First-principles data

formula	system	functional	remark	energy of the substitutional Co above the most stable state of Co there [eV]	energy of the pair of substitutional Co and a vacancy on Ru sites above the most stable state of Co there [eV]	energy of the Co interstitial or interstitialcy above the most stable state of Co there [eV]
Co diffusion along the coincidence interface of Ru(0001) with N-terminated TiN(111)	matched at 16:13 surface cells, rotated by 13.9°, TiN strained by 0.3% and 0.3%	RPBE	the same calculation in r2SCAN missed its lab check; an idealized interface	0.00	0.67	2.14